DFT results

When monoclinic SnSi2O6 (C2) is calculated with PET-MAD-S 1.6 (machine-learned potential), the volume is 14.3 Å³ per atom.